DFT results

With the study of a defect (r2SCAN, against HSE06's band edges), we obtain for Ni at the Cu position in KNaCu$_2$TeS (Pmmn) a ΔE$_f$ of the defect at midgap under optimal growth conditions for its formation of 0.84 eV.

With the study of a defect (r2SCAN+rVV10, against HSE06's band edges), we obtain for the H(i) defect in AgBe2AlTe4 (I-42m, no. 121) a ΔE$_f$ of the defect at midgap under optimal growth conditions for its formation of 1.36 eV.

With the study of a defect (r2SCAN, against HSE06's band edges), we obtain for interstitial H in ScAlO3 perovskite (Pnma) a ΔE$_f$ of the defect at midgap under optimal growth conditions for its formation of 1.93 eV.

Calculations on Cu at an interstitial site in Sr$_6$ZrO$_8$ (Fm$\bar{3}$m) with the study of a defect (r2SCAN, against HSE06's band edges) yield a ΔE$_f$ of the defect at midgap under optimal growth conditions for its formation of 1.49 eV and an E$_f$(Cu_i) at E$_F$ = E$_{VBM}$ + E$_g$/2 with μ_Cu at its elemental value of 1.49 eV.

Calculations on Pd at the Cu position in Cu$_2$ZnSiTeSe$_3$ (Cm) with the study of a defect (r2SCAN, against HSE06's band edges) yield a ΔE$_f$ of the defect at midgap under optimal growth conditions for its formation of 1.60 eV.

Calculations on Cu at the Ge position in PtGe$_2$Te$_2$I$_2$Cl$_2$ (P$\bar{3}$m1) with the study of a defect (r2SCAN+rVV10, against HSE06's band edges) yield a ΔE$_f$ of the defect at midgap under optimal growth conditions for its formation of -0.99 eV.

Calculations on H at an interstitial site in Be$_2$SnSiAs$_4$ (Pc) with the study of a defect (r2SCAN+rVV10, against HSE06's band edges) yield a ΔE$_f$ of the defect at midgap under optimal growth conditions for its formation of 1.80 eV.

Calculations on H at an interstitial site in zinc-blende InN with the study of a defect (r2SCAN, against HSE06's band edges) yield a ΔE$_f$ of the defect at midgap under optimal growth conditions for its formation of 0.12 eV.

With the study of a defect (r2SCAN, against HSE06's band edges, with one trapped carrier's self-interaction removed), we obtain for Cs at the Ba position in BaO$_3$ (Aea2) a ΔE$_f$ of the defect at midgap under optimal growth conditions for its formation of -0.31 eV.

Calculations on interstitial H in SbTe2F6 (P-1) with the study of a defect (r2SCAN+rVV10, against HSE06's band edges) yield a ΔE$_f$ of the defect at midgap under optimal growth conditions for its formation of 0.79 eV.

Calculations on a vacancy on the Cl sublattice in AcWO$_4$Cl (C2/m) with the study of a defect (r2SCAN, against HSE06's band edges) yield a ΔE$_f$ of the defect at midgap under optimal growth conditions for its formation of 0.61 eV.

With the study of a defect (r2SCAN, against HSE06's band edges), we obtain for Cl at an interstitial site in ordered Ga$_{0.5}$Al$_{1.5}$O$_3$ (R3) a ΔE$_f$ of the defect at midgap under optimal growth conditions for its formation of 10.72 eV and an E$_f$(Cl_i) at E$_F$ = E$_{VBM}$ + E$_g$/2 with μ_Cl at its elemental value of 9.52 eV.

Calculations on As at the Se position in MgCd$_2$Se$_2$S (Cmc2$_1$) with the study of a defect (r2SCAN+rVV10, against HSE06's band edges) yield a ΔE$_f$ of the defect at midgap under optimal growth conditions for its formation of 1.20 eV.

With the study of a defect (r2SCAN+rVV10, against HSE06's band edges), we obtain for H at an interstitial site in Mo$_2$SiSe$_2$S$_4$ (P2$_1$/c) a ΔE$_f$ of the defect at midgap under optimal growth conditions for its formation of 1.72 eV.

With the study of a defect (r2SCAN, against HSE06's band edges), we obtain for F at the O position in Al$_2$Si$_2$O$_7$ (P$\bar{1}$) a ΔE$_f$ of the defect at midgap under optimal growth conditions for its formation of 0.63 eV.

With the study of a defect (r2SCAN, against HSE06's band edges), we obtain for Cu at an interstitial site in YSc$_2$AlO$_6$ (Cmc2$_1$) a ΔE$_f$ of the defect at midgap under optimal growth conditions for its formation of 3.13 eV and an E$_f$(Cu_i) at E$_F$ = E$_{VBM}$ + E$_g$/2 with μ_Cu at its elemental value of 3.13 eV.

Calculations on H at an interstitial site in BaLaCuTe$_3$ (Cmcm) with the study of a defect (r2SCAN, against HSE06's band edges) yield a ΔE$_f$ of the defect at midgap under optimal growth conditions for its formation of 1.74 eV and a formation energy of H_i⁺ at the VBM of 1.05 eV.

Calculations on H at an interstitial site in LiInO$_2$ (R$\bar{3}$m) with the study of a defect (r2SCAN, against HSE06's band edges) yield a ΔE$_f$ of the defect at midgap under optimal growth conditions for its formation of -0.21 eV.

Calculations on Pd at the Ag position in AgPS (Pnma) with the study of a defect (r2SCAN, against HSE06's band edges) yield a ΔE$_f$ of the defect at midgap under optimal growth conditions for its formation of 1.52 eV.

Calculations on H at an interstitial site in Na$_3$GeTe$_3$ (P2$_1$/c) with the study of a defect (r2SCAN+rVV10, against HSE06's band edges) yield a ΔE$_f$ of the defect at midgap under optimal growth conditions for its formation of 1.53 eV and a formation energy of H_i⁺ at the VBM of 0.50 eV.

Calculations on interstitial Ar in YSc2SbO7 (Cmcm) with the study of a defect (r2SCAN, against HSE06's band edges) yield a ΔE$_f$ of the defect at midgap under optimal growth conditions for its formation of 6.98 eV and an interstitial formation energy at mid-gap (elemental reference) of 6.98 eV.

With the study of a defect (r2SCAN, against HSE06's band edges), we obtain for H at an interstitial site in CaTa$_2$O$_6$ (Pmc2$_1$) a ΔE$_f$ of the defect at midgap under optimal growth conditions for its formation of -0.15 eV.

With the study of a defect (r2SCAN, against HSE06's band edges), we obtain for As on Se's site in Zn3Ge2Se4S3 (C2221) a ΔE$_f$ of the defect at midgap under optimal growth conditions for its formation of 1.28 eV.

With the study of a defect (r2SCAN, against HSE06's band edges), we obtain for Cu at an interstitial site in Be$_2$B$_2$O$_5$ (P2$_1$) a ΔE$_f$ of the defect at midgap under optimal growth conditions for its formation of 4.58 eV and an E$_f$(Cu_i) at E$_F$ = E$_{VBM}$ + E$_g$/2 with μ_Cu at its elemental value of 4.58 eV.

Calculations on interstitial Cl in YTiNbO6 (P21/c) with the study of a defect (r2SCAN, against HSE06's band edges) yield a ΔE$_f$ of the defect at midgap under optimal growth conditions for its formation of 5.10 eV and an E$_f$(Cl_i) at E$_F$ = E$_{VBM}$ + E$_g$/2 with μ_Cl at its elemental value of 3.90 eV.

Calculations on P on S's site in AlAsS (Pbam) with the study of a defect (r2SCAN+rVV10, against HSE06's band edges) yield a ΔE$_f$ of the defect at midgap under optimal growth conditions for its formation of 0.36 eV.

Calculations on interstitial Li in GaAl3N4 (Pmn21) with the study of a defect (r2SCAN, against HSE06's band edges) yield a ΔE$_f$ of the defect at midgap under optimal growth conditions for its formation of 1.50 eV and an interstitial formation energy at mid-gap (elemental reference) of 0.96 eV.

With the study of a defect (r2SCAN, against HSE06's band edges), we obtain for H at an interstitial site in Mg$_2$SnSe$_3$ (C2/c) a ΔE$_f$ of the defect at midgap under optimal growth conditions for its formation of 1.70 eV.

Calculations on H at an interstitial site in RhP$_2$O$_6$ (C2/c) with the study of a defect (r2SCAN, against HSE06's band edges) yield a ΔE$_f$ of the defect at midgap under optimal growth conditions for its formation of 1.59 eV.

With the study of a defect (r2SCAN, against HSE06's band edges), we obtain for N at the O position in two-layer pseudowollastonite (CaSiO$_3$) a ΔE$_f$ of the defect at midgap under optimal growth conditions for its formation of 1.45 eV.

With the study of a defect (r2SCAN, against HSE06's band edges), we obtain for Na at the Ca position in Ca$_2$YAgHg$_2$O$_6$ (P2$_1$/m) a ΔE$_f$ of the defect at midgap under optimal growth conditions for its formation of -0.24 eV.

With the study of a defect (r2SCAN+rVV10, against HSE06's band edges), we obtain for Zn on Ga's site in GaCH3Te (C2) a ΔE$_f$ of the defect at midgap under optimal growth conditions for its formation of 0.62 eV.